First-principles data

GGA-PBEsol gives Pb on the Ag site (Pb_Ag) in Y₃Ag₃SnSe₈ [R-3m] (1 in 6) a D(E) averaged from about 0.4 eV below to about 0.4 eV above EF of 0.116 states/eV per atom.

r²SCAN gives the (001) surface of CrSi2 [Fddd] (10.5 Å film) a vacuum work function of 4.20 eV. Experiment gives CrSi2 (P6222) a work function of 3.7 eV.